DFT results

A15 GeV₃ | r²SCAN (remark: the magnetic order is undecided) | maximum on-site magnetic moment: 0.12 μB | magnetisation μ0M: 0.11 T | absolute DOS spin polarization at EF: 33 % | magnetic energy difference ΔE = E_other − EFM (lowest-energy other order): 1 meV per magnetic atom
MnCo (Pm-3m) | r²SCAN | maximum on-site magnetic moment: 3.02 μB | magnetisation μ0M: 2.05 T | absolute DOS spin polarization at EF: 85 % | magnetic energy difference ΔE = E_other − EFM (lowest-energy other order): 48 meV per magnetic atom
HfLu₇O₃₂W₈ (#5) | HSE (remark: the magnetic order is undecided) | maximum on-site magnetic moment: 0.55 μB | magnetisation μ0M: 0.10 T | magnetic energy difference ΔE = E_other − EFM (lowest-energy other order): -1 meV per magnetic atom
Fe₃Ga₄V₉ (#6) | r²SCAN (remark: the magnetic order is undecided) | maximum on-site magnetic moment: 2.14 μB | magnetisation μ0M: 0.07 T | absolute DOS spin polarization at EF: 31 %
Ce₃LiS₆ (#36) | r²SCAN+rVV10 (remark: the magnetic order is undecided) | maximum on-site magnetic moment: 0.56 μB | magnetisation μ0M: 0.00 T | magnetic energy difference ΔE = E_other − EFM (lowest-energy other order): -1 meV per magnetic atom
Bi₁₇NiO₃₆Y₆ (#1) | r²SCAN | maximum on-site magnetic moment: 1.89 μB
La₂N (#166) | r²SCAN+D4 | maximum on-site magnetic moment: 0.13 μB | magnetisation μ0M: 0.13 T | absolute DOS spin polarization at EF: 9 %
O₄₈Pb₁₆WZr₁₅ (#1) | r²SCAN | maximum on-site magnetic moment: 0.78 μB | magnetisation μ0M: 0.00 T | magnetic energy difference ΔE = E_other − EFM (lowest-energy other order): -1 meV per magnetic atom
Bi8In3Nb4WO28 (P1) | r²SCAN | maximum on-site magnetic moment: 0.33 μB | magnetisation μ0M: 0.00 T | magnetic energy difference ΔE = E_other − EFM (lowest-energy other order): -2 meV per magnetic atom
Fe₄HoP₂ (#136) | r²SCAN (remark: 4f moments left out) | maximum on-site magnetic moment: 2.68 μB | magnetisation μ0M: 1.24 T | absolute DOS spin polarization at EF: 64 % | magnetic energy difference ΔE = E_other − EFM (lowest-energy other order): 43 meV per magnetic atom
Mn₂RuSi (#216) | r²SCAN | maximum on-site magnetic moment: 3.38 μB | magnetisation μ0M: 0.00 T | absolute DOS spin polarization at EF: 0.00 % | magnetic energy difference ΔE = E_other − EFM (lowest-energy other order): -168 meV per magnetic atom
Ge₅La₈S (#82) | r²SCAN (remark: the magnetic order is undecided) | maximum on-site magnetic moment: 0.08 μB | magnetisation μ0M: 0.05 T | absolute DOS spin polarization at EF: 35 % | magnetic energy difference ΔE = E_other − EFM (lowest-energy other order): 2 meV per magnetic atom
CSc₅ (#166) | r²SCAN (remark: the magnetic order is undecided) | maximum on-site magnetic moment: 0.66 μB | magnetisation μ0M: 0.21 T | absolute DOS spin polarization at EF: 6 % | magnetic energy difference ΔE = E_other − EFM (lowest-energy other order): 2 meV per magnetic atom
InO₂₇Sr₂₆ (#225) | r²SCAN0 (remark: the magnetic order is undecided) | maximum on-site magnetic moment: 0.24 μB | magnetisation μ0M: 0.01 T
CoPd₁₅Se₃₂ (#2) | r²SCAN | maximum on-site magnetic moment: 2.27 μB | magnetisation μ0M: 0.03 T
Al₄Co₃Cu (#123) | r²SCAN | maximum on-site magnetic moment: 0.68 μB | magnetisation μ0M: 0.00 T | absolute DOS spin polarization at EF: 0.00 %